First-principles data

ωB97X-D3(BJ) run on the gas-phase abstraction MoBr4 + SiCl3 → MoBr3 + SiBrCl3 finished: Hirshfeld stockholder charge on the first product's molybdenum atom = 0.47 e, Si–Br internuclear separation for the new bond in the second-listed product = 2.18 angstrom, second-product Mayer bond order for the newly created Si–Br bond = 1.25, charge on the silicon centre in the second product by Hirshfeld partitioning = 0.32 e